* RhNi₇ [Fm3̄m, #225], Pd_Ni (next to 10 Ni and 2 Rh), 1 in 28: DFT-HSE06 (remark: doubtful: the cells may be in different spin or electronic states, so their differences needn't come from the stated change) density of states within about 0.4 eV of the Fermi energy 0.335 states/eV per atom, spin polarization near EF -31.03 %, net μ_spin per cell 28.33 μ_B, largest local spin magnetic moment μ_spin 1.141 μ_B
* HfNi2Si2 [I4/mmm], Pd substituting for Si, 10% Pd: SG4 density of states within about 0.4 eV of the Fermi energy 0.609 states/eV per atom